{"compound": "initially bare tetragonal SrTiO3(001), SrO-ended, after replacing 5.0 O per nm² by 2 Br each", "system": "1.21 nm² cell", "method": "r2SCAN+rVV10", "remark": "a rebuilt layer, which a real surface needn't reach", "number of severed backbonds in the slab cell": 16}
{"compound": "clean Al(111)", "system": "band of the C-C stretch of CH bonded to two C (mixed with the bend of CH bonded to two C; the 3rd highest in wavenumber of 4 such; one mode per cell) at the reacting site after the step RuCp2 → Ru(C5H5)* + C5H5*, simulation cell of 1.1 nm²", "method": "r2SCAN+rVV10", "remark": "the product may have lower forms", "average length of the stretching bonds [angstrom]": 1.417, "Cartesian IFC between the bonded atoms in the bond direction [eV/Å²]": 28.1, "relative contribution of the named vibration to the band [%]": 77}
{"compound": "perovskite SrTiO3:Nd,Al (3 Nd_Sr + 3 Al_Ti per 8 f.u.)", "system": "space group P1, single quasi-random configuration, relaxed stress-free cell, referred to pseudocubic axes a ≤ b ≤ c", "method": "r2SCAN+rVV10", "remark": "not checked against measurements", "lattice parameter along the a axis [angstrom]": 3.824, "b lattice parameter [angstrom]": 3.828, "c [angstrom]": 3.863, "V per formula unit [Å^3]": 56.54, "⟨B–X–B⟩ angle (B = octahedral cation, X = bridging anion) [degrees]": 167.7, "largest deviation of α, β or γ from 90° [degrees]": 0.2}
{"compound": "rutile tin dioxide", "space_group": "P42/mnm", "system": "substitutional Si on the O site (SiO)", "method": "r2SCAN with HSE06 band edges", "remark": "an unsure finite-size correction; a charge may not be stable; such peaks were too low in GaN", "PL peak position for radiative electron capture by the +5 charge state [eV]": 1.06}
{"compound": "interstitial O atom near the interface of HfO2 with GaN(0001)", "system": "3.5 Å into the amorphous HfO2 from interface 1, the Ga face, (0001), of GaN against HfO2, bonded to 3 Hf + 1 O at charge 0, bonded to 4 Hf at charge -2, Fermi level at the VBM of GaN, against O2 molecules", "method": "HISS", "remark": "one site in one model; includes a wider rearrangement of the stack; not converged with the cell's size; not checked against measurements", "formation energy (q = 0) [eV]": 0.94, "formation energy (q = -2) [eV]": 2.71}
{"compound": "alpha-Al2O3", "space_group": "R-3c", "system": "C on Al's site next to Ge on Al's site, charge +1, spin 1/2, about C3 symmetry", "method": "r2SCAN on HSE06 geometries", "sum of Al atomic spin populations [electrons]": 0.05, "sum of C atomic spin populations [electrons]": 0.69, "sum of Ge atomic spin populations [electrons]": 0.00, "sum of O atomic spin populations [electrons]": 0.27}
{"compound": "molybdenum disilicide (MoSi2)", "space_group": "I4/mmm", "system": "V_Si–O complex, relative to the vacancy-free host, O adjacent to 2 Si and 1 Mo, H2O as O source and H2 as by-product, pure Si as reservoir for the removed Si", "method": "PBEsol on rescaled r2SCAN geometries", "remark": "not checked against measurements; vacancy energies converge slowly with the cell's size in this crystal", "E_sol (no ZPE) [eV]": 4.16, "ΔE_sol (with r2SCAN ZPE correction) [eV]": 3.93}
{"compound": "gaseous PhCOOH", "system": "name: benzoic acid", "method": "G0W0@ωB97X-D3(BJ)//ωB97X-D3(BJ)", "binding energy of occupied level 13, counted from the highest, with levels of like energy grouped [eV]": 17.0, "binding energy of occupied level 14, counted from the highest, with levels of like energy grouped [eV]": 17.9, "binding energy of occupied level 15, counted from the highest, with levels of like energy grouped [eV]": 19.5}
{"compound": "cubic yttria", "system": "vacancy on the Y sublattice neighboring substitutional N on the O site (VY–NO), charge +1, C1 symmetry, local vibrational mode: the highest of 3 found about its light atoms", "method": "r2SCAN meta-GGA", "remark": "its lab check passed, but had no case like this; the defect has a further local mode, which wasn't calculated", "vibrational frequency in the harmonic approximation [1/cm]": 1061, "harmonic LVM frequency (defect nitrogen as ¹⁵N instead of ¹⁴N) [1/cm]": 1041}
{"compound": "single adatom of F on a one-layer-thick WS2 sheet", "method": "transition-state theory on rev-vdW-DF2 with r2SCAN+rVV10's prefactor", "remark": "the same calculation in r2SCAN+rVV10 missed its lab check on barriers", "jump rate per path along the easiest diffusion direction at 25 °C [s⁻¹]": 3.7e+06, "jump rate per path along the easiest diffusion direction at 100 °C [s⁻¹]": 6.3e+07, "jump rate per path along the easiest diffusion direction at 250 °C [s⁻¹]": 1.6e+09, "jump rate per path along the easiest diffusion direction at 400 °C [s⁻¹]": 9.6e+09}
{"compound": "W2N (fcc metal with ordered N in half of its octahedral holes)(001) / hcp Ru(0001) junction", "system": "from bottom to top, interface supercell of 5:15 surface cells, strain no more than 1.8%, close-packed rows 4° off those of the crystal before", "method": "r2SCAN meta-GGA", "remark": "this method missed its lab check; an idealized interface; it has moments that may be an artifact", "work of adhesion (WoA) at the bottom W2N/top Ru interface [J m⁻²]": 4.10}
{"compound": "AlN(10-10) surface with each top-layer Al capped by one OH and each top-layer N by one H", "system": "band of the N-H stretch of weakly hydrogen-bonded NH bonded to three Al (2 modes per cell) at the reacting site before the step O-H* + MoO2Cl2 → O-MoO2Cl* + HCl, simulation cell of 0.9 nm²", "method": "r2SCAN+rVV10", "remark": "rough for a hydrogen-bonded group", "anharmonic wavenumber ν̃_anh (Morse approximation) [1/cm]": 3170}
{"compound": "vanadium aluminum carbide (V2AlC)", "space_group": "P63/mmc", "system": "vacancy-mediated K diffusion, substitutional on the Al site, paired with V_Al", "method": "PBEsol on r2SCAN geometries", "remark": "the same calculation in r2SCAN missed its lab check; diffusion in real samples may be far faster", "activation energy of diffusion with equilibrium vacancies, referenced to bulk Al [eV]": 3.24}
{"compound": "fluorosilicate glass (SiOF) with 7 atomic percent fluorine (model composition Si36F8O68)", "system": "reaction Si-O + HBr → Si-Br + H-O of one molecule with one Si-O bond, single site selected for low E_TS, d(Si–O) = 1.62 Å, θ(Si–O–Si) = 133°, attacked Si bonded to 1 F + 3 O, leaving O to 2 Si", "method": "transition-state theory on r2SCAN+rVV10", "remark": "not checked against measurements; the glass is a bond-switching model; rough, as the saddle's unstable mode wasn't resolved; no tunnelling or back reaction", "log10 of the pre-exponential factor in s⁻¹ at 900 °C, including the zero-point contribution": 10.4}
{"compound": "a-InGaO (In:Ga = 2:1)", "system": "O atom (neighbours Ga at 1.87 Å (which has 4 O), Ga at 1.91 Å (4 O), In at 2.33 Å (6 O), In at 2.37 Å (7 O); 3.96 Å from the defect) at an O vacancy (charge 0; the missing O was bonded to 3 In and 1 Ga; nearest metals In at 2.0 Å, In at 2.1 Å, In at 2.1 Å, Ga at 2.3 Å and Ga at 4.0 Å)", "method": "HSE06 ΔSCF on r2SCAN geometries", "remark": "not checked against measurements; a learned potential made the glass; it may ionize in a larger cell", "O 1s XPS binding energy shift vs. the mean over O atoms in the defect-free film [eV]": 0.38}
{"compound": "amorphous mixed oxide of indium, gallium and zinc in the atomic proportions 2:2:1", "system": "O atom (neighbours Ga at 1.80 Å (which has 4 O), Ga at 1.88 Å (4 O), In at 2.14 Å (5 O)), undefected host, quenched structure no. 6, broadening width 1 eV, energies corrected to reproduce the experimental peak in ZnO", "method": "r2SCAN with a full core hole", "remark": "such values missed their lab check; a learned potential made the glass", "O K-edge absorption onset at a cross section of 0.25 Mb [eV]": 532.47, "centre of gravity of the oxygen K-edge X-ray absorption spectrum over 528–548 eV [eV]": 538.75, "O K-edge NEXAFS peak position (1st of 4) [eV]": 535.9, "E_peak (O K-edge XAS, 2nd of 4 peaks) [eV]": 538.1, "energy of the 3rd of 4 peaks in the O K-edge XAS spectrum [eV]": 543.2, "4th peak energy in O K-XANES (of 4 peaks) [eV]": 544.9}
{"compound": "amorphous InGaZnO4 (cooled at 3 K/ps)", "system": "interstitial H (charge 0; as H on metal; nearest metals In at 2.0 Å, Ga at 2.1 Å, Ga at 2.7 Å, Ga at 2.7 Å and In at 2.8 Å)", "method": "HSE06 hybrid DFT", "remark": "not checked against measurements; a learned potential made the glass; the structure isn't a minimum in HSE06", "energy gained per defect on disproportionation into the two neighbouring charge states, positive if this form is never stable, hydride only at -1 [eV]": 2.45}
{"compound": "enol form of acetylacetone adsorbed on the clean TiC(100) surface", "system": "undissociated, 0.82 molecules/nm²", "method": "vdW-DF2", "remark": "a bond of the surface opens", "minimum C_ads–C_surf bond length [angstrom]": 1.48}
{"compound": "the gas-phase dissociative electron attachment e⁻ + As(NH2)(OtBu)2 → As(NH2)(OtBu) + OtBu⁻", "method": "ωB97M-V//ωB97X-D3(BJ)", "remark": "not checked against measurements", "0 K thermochemical limit for the reaction [eV]": 1.50}
{"compound": "Ni at the Σ11 (332)[1-10] symmetric tilt grain boundary in bcc Mo", "system": "one solute atom per 0.93 nm²", "method": "r2SCAN meta-GGA", "remark": "not checked against measurements", "E_seg^FS (substitutional site in bulk Mo → most stable site on either fracture surface, negative = bound) [eV]": -1.31}
{"compound": "reaction SiH3N(CH3)2* → N(CH3)2* + SiH3* on Ru/Si-terminated CsCl-type RuSi(110) precovered with 4.1 N(CH3)2 per nm²", "system": "A = 0.97 nm²", "method": "harmonic transition-state theory on r2SCAN+rVV10//rev-vdW-DF2", "remark": "the same calculation in rev-vdW-DF2 missed its lab check on clean surfaces' barriers; the saddle has no imaginary mode on a rigid slab; the surface itself rearranges; the layer rearranges into a higher form than its reference, and a lower one may exist; may be too fast, as any rise to the separated fragments isn't counted; further bonds break past the saddle", "log10(s_r) at 300 °C, with s_r the reactive sticking coefficient without blocking by the layer": -12.8}
{"compound": "gas-phase dissociative ionization e⁻ + NiMe2(cod) → NiMe2 + cod⁺ + 2 e⁻", "system": "cod: 1,5-cyclooctadiene", "method": "B2GP-PLYP-D3(BJ)//ωB97X-D3(BJ)", "remark": "not checked against measurements; a ground state's spin is unsure", "0 K thermochemical limit for the reaction [eV]": 10.93}
{"compound": "exchange reaction HfHCl3(g) + AlH3(g) → HfH2Cl2(g) + AlH2Cl(g)", "method": "collision-limit rate theory on PBE0-D3(BJ)//ωB97X-D3(BJ)", "remark": "not checked against measurements; no saddle was found, and the real rate may be far lower; the pair may be trapped as a complex", "upper limit to log₁₀ k at 100 °C (high-pressure limit, k in cm³ molecule⁻¹ s⁻¹)": -15.3, "upper limit to log₁₀ k at 200 °C (high-pressure limit, k in cm³ molecule⁻¹ s⁻¹)": -13.8, "upper limit to log₁₀ k at 300 °C (high-pressure limit, k in cm³ molecule⁻¹ s⁻¹)": -12.8, "upper limit to log₁₀ k at 400 °C (high-pressure limit, k in cm³ molecule⁻¹ s⁻¹)": -12.0}
{"compound": "titanium nitride (TiN)", "space_group": "Fm-3m", "system": "(100) cleavage through a layer of substitutional Ta on Ti sites, 2.79 Ta/nm² (1 per 4 in-plane primitive cells), charge-neutral cell, cleaved between planes 2.12 Å apart, Ti and N in the outermost layer of both faces", "method": "RPBE on rescaled r2SCAN geometries", "remark": "not checked against measurements", "relaxed ΔW_sep per Ta atom (bulk-to-surface E_seg, negative if embrittling) [eV]": -0.21, "relaxed (W_sep − W_sep,pure)/W_sep,pure [%]": -4.6, "relaxed work of separation W_sep (both surfaces combined) [J m⁻²]": 1.95}
{"compound": "rhombohedral LaAlO3", "space_group": "R-3c", "system": "Ca on Al's site", "method": "r2SCAN with HSE06 band edges", "remark": "a further charge may be stable; this method missed its lab check", "highest stable charge state [e]": 0.00, "lowest value of q among the stable charge states [e]": -1}
{"compound": "ZrSiO4", "space_group": "I41/amd", "system": "vacancy of O next to interstitial H, charge 0, spin 1/2, about Cs symmetry, nucleus: Zr with 7 O at 2.09 to 2.30 Å and 1 H at 2.36 Å, 3.76 Å from the atom with the most spin", "method": "HSE06 hybrid DFT", "remark": "hardly checked against measurements for such a metal; this charge is never the stable one; much of the isotropic part may be the PAW potential's error; the isotropic part is numerically unsure by about 3 MHz; the orbital term is left out, and may be large; the isotropic part lacks core polarization", "smallest-magnitude principal value of the ⁹¹Zr hyperfine tensor [MHz]": 2.33, "A(⁹¹Zr) principal value (middle in magnitude) [MHz]": 11.0, "zirconium-91 principal hyperfine coupling (largest in magnitude) [MHz]": 26.5}
{"compound": "elementary step CH2C(O)CHCC* + O* → CHC(O)CHCC* + OH* on Rh(100)", "method": "RPBE//rev-vdW-DF2", "remark": "the barrier may be too low, as DFT didn't follow the whole path", "E_act vs. separately adsorbed reactants [eV]": 1.56}
{"compound": "a-SiO2 (4.1 OH/nm²)", "system": "reaction O-H* + O-Ta(NtBu)(NMe2)2* → (O)2Ta(NtBu)(NMe2)* + HNMe2 (later ligand exchange; following O-H* + Ta(NtBu)(NMe2)3 → O-Ta(NtBu)(NMe2)2* + HNMe2; the grafted Ta is bonded to one O of the surface), simulation cell of area 1.45 nm²", "method": "transition-state theory on rev-vdW-DF2//r2SCAN+rVV10", "remark": "r2SCAN+rVV10 missed its lab check on barriers; may be largely strain; one patch of a glass that a learned potential made", "log10 of the barrier-crossing rate constant (k in s⁻¹) at 100 °C": 7.3, "log10 of the barrier-crossing rate constant (k in s⁻¹) at 200 °C": 8.3, "log10 of the barrier-crossing rate constant (k in s⁻¹) at 300 °C": 8.9, "log10 of the barrier-crossing rate constant (k in s⁻¹) at 400 °C": 9.4}
{"compound": "SiH3N(CH3)2 adsorbed on Si-terminated MnP-type RhSi(011) (axes b < a < c) precovered with 3.8 N(CH3)2 per nm²", "system": "A = 1.58 nm²", "method": "rev-vdW-DF2", "remark": "an adsorbed state may be short-lived; it may split as it lands", "carbon–nitrogen bond length in the adsorbate [angstrom]": 1.46, "nitrogen–silicon bond length in the adsorbate [angstrom]": 1.73, "longest silicon-hydrogen bond length in the adsorbate [angstrom]": 1.50}
{"compound": "unterminated 4H-SiC(11-20) surface", "system": "O atom (bonded to H and C, and to Si of the surface) of intact adsorbed MeOH, surface coverage 0.93 nm⁻²", "method": "PBEsol ΔSCF on r2SCAN+rVV10 geometries", "remark": "not checked against measurements; at best metastable, as a reacted form is lower", "O 1s core-level shift (CLS) with respect to O bonded to H and C in gas-phase MeOH [eV]": 0.06}
{"compound": "Ir(CH2CHCHCH2)Cp adsorbed on Ir(100)", "method": "rev-vdW-DF2", "remark": "this method missed its lab check on binding energies", "harmonic Gibbs free energy of adsorption at 10 Pa and 200 °C [eV]": -0.21, "harmonic Gibbs free energy of adsorption at 10 Pa and 300 °C [eV]": 0.06, "harmonic Gibbs free energy of adsorption at 10 Pa and 400 °C [eV]": 0.32}
{"compound": "O vacancy with added 2 H near the interface of SiO2 on Si(001) (model 3)", "system": "1.8 Å deep in a-SiO2, measured from interface 1", "method": "HSE06 hybrid DFT", "remark": "one site in one model; shallow levels aren't counted; its depth differs with its charge", "charge state stable for all Fermi levels in the Si band gap [e]": 0.00}